1. Cd3ZnHgSe4Te (Cm): DFT-PBEsol highest zone-centre vibration of the computed cell 209.3 cm⁻¹, energy of mixing from Cd3Hg2Se4Te and Cd3Zn2Se4Te in the Cm structure 4.689 meV/atom
2. Hf2SnS3Se3 (P3m1, #156), +3% equibiaxial strain in (0001), other strain components zero: B3LYP+SOC theoretical smallest direct gap 1.687 eV
3. Sc2InN3 (scandium indium nitride) (Immm, #71), under 5 GPa: DFT (r2SCAN) (remark: without LO-TO splitting) highest zone-center phonon frequency 577 cm⁻¹
4. Ag4Se3 (silver selenide) (I41/amd, #141): MACE-MPA-0 (machine-learned potential) elastic constant C11 42.35 GPa, elastic constant C12 25.22 GPa, elastic constant C13 41.26 GPa, elastic constant C33 73.98 GPa, elastic constant C44 -0.09 GPa
5. RbYSeTe (R3m, #160): DFT-PBEsol long-wavelength refractive index (mean over directions) 2.528, birefringence (extraordinary less ordinary index) -0.417
6. MoGeO2 (R-3m, #166), under uniaxial strain of -2% in the [11-20] direction: DFT (r2SCAN) (remark: doubtful) density of states within about 0.2 eV of the Fermi level 0.327 states/eV per atom
7. Ca-La-Cu compound CaLaCu4 (Imm2, #44), in the unit cell of CaLaAu4: HISS theoretical band gap 0.00 eV
8. Zn3Sn2Te5 (zinc tin telluride) (C2/m, #12): DFT (r2SCAN) density of states within about 0.2 eV of the Fermi level 0.232 states/eV per atom